crystal & symmetry & case & theory & remark & result \\
\hline
rutile GeO₂ & P4₂/mnm & H in an interstitial position paired with a Ge vacancy defect, charge -2, spin 1/2, about Cs symmetry, nucleus: Ge with 6 O at 1.76 to 1.97 Å, 1.91 Å from the atom with the most spin & HSE06 & - & ⁷³Ge quadrupolar coupling constant 30.8 MHz; nuclear quadrupole coupling asymmetry η 0.23; site spin magnetisation (Voronoi-cell integration) -0.008 electrons; s-orbital spin population in the atom's PAW sphere -0.004 electrons; spin-up minus spin-down p occupation in the atom's PAW sphere -0.009 electrons; N_d↑ − N_d↓ in the atom's PAW sphere -0.001 electrons \\
beta-Si₃N₄ & - & Ge on the N site, charge -2, spin 1/2, on the N site with 3 Si at a mean 1.74 Å, about Cs symmetry, nucleus: Ge with 3 Si at 2.19 to 2.22 Å, part of the defect, 2.19 Å from the atom with the most spin & DD-PBE0 on HSE06 geometries & this charge is never the stable one & ⁷³Ge quadrupolar coupling constant 52.9 MHz; site spin magnetisation (Voronoi-cell integration) 0.004 electrons \\
α-quartz SiO2 & P3221 & Ge on Si's site next to interstitial O, charge +2, spin 1, about C1 symmetry, nucleus: Ge with 4 O at 1.69 to 1.91 Å, part of the defect, 3.3 Å from the atom with the most spin & DD-PBE0 on HSE06 geometries & - & ⁷³Ge quadrupolar coupling constant -66.0 MHz; site spin magnetisation (Voronoi-cell integration) 0.000 electrons \\